Simulation summary

At the rev-vdW-DF2//r2SCAN+rVV10 level, the reaction [C6H4N3]* + Hf(NMe2)4 → NMe2* + [C6H4N3]Hf(NMe2)3* (Hf(NMe2)4 = tetrakis(dimethylamido)hafnium) at a full inhibitor layer of benzotriazole (bound by benzotriazole + OH* → C6H4N3* + H2O; 4.2 per nm²) on a-HfO2 with an OH site density of 6.7 sites/nm² (1.19 nm² of surface per supercell) (remark: not checked against measurements; a product has no bond to the surface, and might desorb; one patch of a glass that a learned potential made) shows a reaction energy (from the separated reactants to the adsorbed products) of -0.45 eV.